| Compound | Symmetry | Theory | Mean distance from the N site to its 4 nearest neighbours [Å] |
|---|---|---|---|
| Bi4NO4I | C2/m | DFT-PBEsol | 2.517 |
| monoclinic In3AlGaN5 | No. 8 | DFT-PBEsol | 2.066 |
| monoclinic In5GaNAs5 | No. 8 | DFT-PBEsol | 2.225 |
| monoclinic InGa3AlNAs4 | No. 8 | DFT (r2SCAN) | 2.074 |
| monoclinic In5GaN6 | No. 6 | DFT-PBE | 2.149 |
| monoclinic Ga3AlNAs3 | No. 6 | DFT-PBEsol | 2.048 |
| monoclinic Ga4AlN5 | No. 8 | DFT-PBE | 1.957 |
| In2GaNAs2 | Cm | DFT-PBEsol | 2.160 |